DFT results

HSE gives Cu$_{2}$GeTe$_{2}$Se (space group #9) (temperature: 300) a 4ph share of heat-carrying phonon scattering at T = 300 K in HSE06 of 11.3 % and a κ-weighted median phonon MFP (HSE06, BTE, 300 K) of 115.5 nm.